r2SCAN on HSE06 geometries gives manganese on the gallium site paired with the hydrogen interstitial in wurtzite GaN (P6₃mc) (charge 0, spin 5/2, about C3v symmetry, nucleus: Ga with 4 N at 1.93 to 2.00 Å, 2.73 Å from the atom with the most spin, mean of 3 alike) a ⁶⁹Ga quadrupolar coupling constant C_Q of 11.4 MHz and a net unpaired spin inside the atomic Voronoi polyhedron of 0.006 electrons. HSE06 predicts that iron on the gallium site paired with the hydrogen interstitial in beta-Ga₂O₃ (charge 0, spin 2, on the Ga site with 6 O at a mean 2.00 Å, about C1 symmetry, nucleus: Ga with 4 O at 1.81 to 1.86 Å, 3.38 Å from the atom with the most spin) has a ⁶⁹Ga quadrupolar coupling constant C_Q of 17.0 MHz, an EFG asymmetry parameter η of 0.49, a net unpaired spin inside the atomic Voronoi polyhedron of 0.005 electrons, a N_s↑ − N_s↓ in the atom's PAW sphere of 0.002 electrons, a PAW-sphere p spin population of the atom of 0.003 electrons and an integrated d spin density inside the atomic PAW sphere of 0.001 electrons.